Simulation summary

Calculations on an extra In atom in amorphous TaC (relaxed from the largest voids, mean over sites) with r²SCAN (remark: not checked against measurements; a learned potential made the glass; the glass settled further at some sites) yield an incorporation energy with respect to bulk In of 1.18 eV.
Calculations on oxygen trapped by the carbon vacancy in CMo₂ in Pbcn (O next to 6 Mo, including the vacancy's formation, O taken from O2 gas, removed C referred to the pure element) with PBEsol on rescaled r2SCAN geometries (remark: not checked against measurements) yield a solution energy without ZPE correction of -0.75 eV and a solution energy E_sol with r²SCAN ZPE of -0.73 eV.
Calculations on an B atom inserted into amorphous Ta₃₆Si₁₄N₅₀ (relaxed from the largest voids, mean over sites) with RPBE on r2SCAN geometries (remark: not checked against measurements; a learned potential made the glass; the glass settled further at some sites; an estimate, as the glass settled further at some sites) yield an incorporation energy with respect to bulk B of 0.10 eV.
Calculations on a Zn interstitial in AlCTa₂ in P6₃/mmc with r²SCAN (remark: not checked against measurements) yield an E_sol(Zn) vs. bulk Zn of 1.45 eV.
With r²SCAN, we obtain for a vanadium-for-Mo substitution in MoP in P-6m2 (rich limits set by the pure elements or spontaneous vacancies, ignoring other compounds) (remark: not checked against measurements) a heat of solution of bulk vanadium at the Mo-rich limit of -0.34 eV and a heat of solution of bulk vanadium at the P-rich limit of -1.75 eV.
With RPBE on r2SCAN geometries, we obtain for substitutional Cd in Re in P6₃/mmc (remark: not checked against measurements) an E_sol(Cd) vs. bulk Cd of 2.18 eV.
With PBEsol on r2SCAN geometries, we obtain for interstitial Pd in NbB2 in P6/mmm (remark: not checked against measurements; it pushes an atom of B off its site) an E_sol(Pd) vs. bulk Pd of 6.90 eV.
Calculations on a S interstitial in Al₃Nb in I4/mmm (most stable site, S next to 3 Al and 2 Nb, S taken from H2S with release of H2) with RPBE on rescaled r2SCAN geometries (remark: not checked against measurements) yield a solution energy without ZPE correction of 3.94 eV and a solution energy E_sol with r²SCAN ZPE of 3.89 eV.